KO2Cl (space group C2/c)
functional: r²SCAN
ε(0): 4

B3As2Sb (space group Imm2)
functional: GGA-PBEsol
ε(0): 11